Computed values

zinc-blende gallium phosphide (F4̄3m), Zn incorporated on the Ga sublattice, q = -1
functional: DFT-PBEsol
nearest-neighbor Zn–P distance (4 P atoms): 2.34 Å
stretching force constant between zinc and each of its 4 nearest phosphorus atoms: 5.1 eV/Å²